First-principles data

When a surface O atom (bonded to H and Si, and to Y of the adsorbate; 0.1 Å above the adsorbate-free surface's top heavy atom) beside intact adsorbed Y(MeCp)3 on α-cristobalite SiO2(101) with 4.9 single silanols per nm² (coverage 0.61 per nm²) is calculated with r2SCAN+rVV10, the oxygen–hydrogen bond length is 0.97 angstrom, the oxygen–silicon bond length is 1.64 angstrom and the bond length between surface O and adsorbate Y is 2.47 angstrom.
When the band of the bend of GeH bonded to three Ge (2 modes per cell) at the reacting site before the step I* + H* → HI(g) (at facing atoms of two dimer rows (Ge-I and Ge-H)) on otherwise clean Ge(001)-2×1 (2.6 nm² cell) is calculated with PBEsol, the intensity-weighted band centre (harmonic) is 519 cm-1.
When W impurity in Ta₂N (P-31m, trigonal) (rich limits from the elemental reference phases or the onset of spontaneous vacancy formation, neglecting secondary compound phases) is calculated with r²SCAN (remark: not checked against measurements; a lower, disordered structure isn't counted; this route is in doubt), the equilibrium interstitial diffusion activation energy Q in the Ta-rich limit, measured from its lowest-energy site is 8.65 eV and the equilibrium interstitial diffusion activation energy Q in the N-rich limit, measured from its lowest-energy site is 10.20 eV.
When bis(ethylcyclopentadienyl)ruthenium adsorbed on a full inhibitor layer of butanal (bound by butanal → C4H8O*; 0.9 per nm²) on amorphous Si3N4 with 4.3 NH2 and 4.3 NH per nm² (1.16 nm² cell, gas at 10 Pa) is calculated with transition-state theory on r2SCAN+rVV10 (remark: not checked against measurements; one patch of a glass that a learned potential made; the slab has a lower form; with estimated vibrations), the log10 θeq of the intact molecule at 250 °C, neglecting reactions is -4.9.
When the reaction Hf(NMe2)4 → HfC8H24N4(H)* (in which the surface's O-H bond parts, with what it took from the surface in brackets; Hf(NMe2)4 = tetrakis(dimethylamido)hafnium) at a full inhibitor layer of acetylacetone (enol) (bound by Hacac + OH* → C5H7O2* + H2O; 3.3 per nm²), less one molecule per cell, on amorphous HfO2 with 6.7 OH per nm² (1.19 nm² cell, gas at 10 Pa) is calculated with transition-state theory on HSE06-D3(BJ)//r2SCAN+rVV10 (remark: not checked against measurements; from a constrained structure, not a true saddle; one patch of a glass that a learned potential made; the product can fall back, so it assumes a further step that takes 1 s; the top may be a constrained point on the way into the layer; with estimated vibrations), the log10 of the net rate per site in s⁻¹ at 150 °C, ignoring competing reactions is -13.7, the log10 of the net rate per site in s⁻¹ at 250 °C, ignoring competing reactions is -15.1 and the log10 of the net rate per site in s⁻¹ at 350 °C, ignoring competing reactions is -16.0.
We ran PBEsol on rescaled r2SCAN geometries on a suspended (111)-oriented film, 4.95 nm in thickness, of Cu (Fm-3m, cubic) (24 monolayers) and found that its g(EF), electronic density of states per atom at the Fermi level is 0.300 states/(eV atom).
When gaseous OsO3F2 (name: difluorotrioxoosmium) is calculated with binary-encounter-Bethe (BEB) theory on Hartree-Fock orbitals with an ωB97M-V threshold (remark: not checked against measurements; its ionization threshold is unsure; Hartree-Fock's electronic state may differ from DFT's), the maximum total electron ionization cross section σ_max is 8.66 Å² and the electron energy at the ionization cross section maximum is 116 eV.
When the reaction GaCl(g) + H* → GaHCl* (insertion in a surface bond) at a surface Ga atom on GaN(0001) with adsorbed H (θ(H) = 3/4, in-plane cell area 1.05 nm²) is calculated with r2SCAN+rVV10, the R(Ga-Ga) in the transition-state geometry, new bond is 2.86 angstrom, the R(Ga-H) in the transition-state geometry, new bond is 1.56 angstrom, the transition-state interatomic distance of the Ga–H bond broken in the reaction is 3.35 angstrom and the minimum possible magnitude of the imaginary frequency at the saddle point is 129 cm-1.
When a 5-atom Rh cluster on Ru(0001), with a quarter layer of O in hcp hollows (2×2) (lowest form found, unreacted with the surface) is calculated with PBEsol (remark: the same calculation in r2SCAN+rVV10 missed its lab check; rests on an intact structure that is metastable against reacting with the surface), the island binding energy per atom with respect to well-separated adatoms (> 0 if bound) is 0.69 eV, the ΔE per atom relative to bulk metal is 1.11 eV, the mean adsorption energy per atom relative to free atoms (positive = exothermic) is 5.56 eV and the splitting energy into 3-atom + 2-atom adsorbed clusters is 1.20 eV.
When gaseous GeH(GeH3) (name: (germyl)hydridogermanium) is calculated with ωB97M-V without VV10//ωB97X-D3(BJ) (remark: not checked against measurements), the electronic contribution to the mean static polarizability is 11.1 Å³.
When N on O's site in InGaZnO4 (P2/m) (with its cations ordered, on the O site with 2 Ga + 2 Zn neighbours at a mean 2.03 Å, net spin 1 μB at charge 0 and 0 μB at charge -1) is calculated with DD-r2SCAN (remark: such values missed their lab check), the vertical optical ionization energy, electron to the conduction band, initial charge state -1 is 2.40 eV and the vertical PL energy, valence band hole captured by the defect at q = -1 is 1.68 eV.
We ran LAK on r2SCAN geometries on an O atom (bonded to 3 In and 1 Ga; 3.46 Å from the defect) at an O vacancy holding two H (charge 0; as two H on metals; the missing O was bonded to 2 In and 2 Ga; nearest metals Ga at 2.1 Å, In at 2.1 Å, Ga at 2.2 Å, In at 2.5 Å and Ga at 3.3 Å) in amorphous In-Ga oxide (In:Ga = 3:1) (remark: such values missed their lab check; a learned potential made the glass) and found that its oxygen-17 quadrupolar coupling C_Q is 1.07 MHz.
We ran r2SCAN+rVV10 on the reaction Si-CH3 + H2O → Si-OH + CH4 of one molecule with one Si-CH3 bond in OSG (SiCOH) with one methyl group per Si atom (modeled as Si₂₂C₂₂O₃₃H₆₆) (1.85 Å bond selected for a low-energy activated complex, first shell of 2 O and 2 C for the attacked Si, 3 H and 1 Si for the leaving C, Si–C–neighbor angles 111°, 111°, 113°) (remark: this method missed its lab check on reaction energies; the glass is a bond-switching model) and found that its overall reaction energy from the separated molecule and glass to the reacted glass and gaseous by-product (negative if exothermic) is -1.19 eV.
We ran PBEsol ΔSCF on r2SCAN+rVV10 geometries on a C atom (bonded to 3 H and C; one of 2 alike) of intact adsorbed acetylacetone (enol) on bare Si(100), with buckled dimers (p(2×2)) (coverage 0.85 per nm²) (remark: at best metastable, as a reacted form is lower) and found that its C 1s XPS binding energy referred to the vacuum level of the surface before adsorption and calibrated to a single measured peak is 289.67 eV.
When a pair of neutral He and Te atoms in vacuum (lowest-lying state found, taken as positive with the positive pole at Te) is calculated with scalar-relativistic r2SCAN, the dipole at 2.4 Å internuclear separation is -0.49 D, the dipole at 2.6 Å internuclear separation is -0.33 D, the dipole at 2.8 Å internuclear separation is -0.22 D and the dipole at 3 Å internuclear separation is -0.14 D.
When an isolated pair of neutral Ag and In atoms (lowest electronic state found, relative to the separate atoms) is calculated with scalar-relativistic Hartree-Fock (remark: not checked against measurements), the interaction potential at an internuclear distance of 0.35 Å is 8849.7 eV, the interaction potential at an internuclear distance of 0.4 Å is 6107.9 eV, the interaction potential at an internuclear distance of 0.45 Å is 4416.6 eV, the interaction potential at an internuclear distance of 0.5 Å is 3289.2 eV, the interaction potential at an internuclear distance of 0.6 Å is 1881.3 eV and the interaction potential at an internuclear distance of 0.7 Å is 1079.4 eV.